HSE06 + transition-state theory with r2SCAN prefactors predicts that interstitial H in amorphous In-Sn-Zn oxide (In:Sn:Zn = 1:1:1) (150-atom sample no. 3) (remark: a learned potential made the glass; the activation energy is too high, to judge by measurements on In-Ga-Zn oxides) has a log10 D (cm²/s) at 300 °C, EF at the CBM, with trapping in charge state -1 of -11.9.
HSE06 + transition-state theory with r2SCAN prefactors gives low-density amorphous InGaZnO4 (5.24 g/cm³) with an O vacancy (number of atoms: 168, sample index: 2) (remark: a learned potential made the glass; not checked against measurements) a log10 D (cm²/s) at 100 °C, EF at the CBM, with trapping in charge state 0 of -24.7, a log10 D (cm²/s) at 200 °C, EF at the CBM, with trapping in charge state 0 of -19.8, a log10 D (cm²/s) at 300 °C, EF at the CBM, with trapping in charge state 0 of -16.7 and a log10 D (cm²/s) at 400 °C, EF at the CBM, with trapping in charge state 0 of -14.5.
HSE06 + transition-state theory with r2SCAN prefactors predicts that amorphous indium germanium oxide (In:Ge = 5:1 in atomic ratio) with interstitial hydrogen (number of atoms: 155, sample index: 5) (remark: a learned potential made the glass; the activation energy is too high, to judge by measurements on In-Ga-Zn oxides) has a log₁₀(D / cm² s⁻¹) in charge state +1 at 100 °C of -17.7, a log₁₀(D / cm² s⁻¹) in charge state +1 at 200 °C of -14.5, a log₁₀(D / cm² s⁻¹) in charge state +1 at 300 °C of -12.3 and a log₁₀(D / cm² s⁻¹) in charge state +1 at 400 °C of -10.8.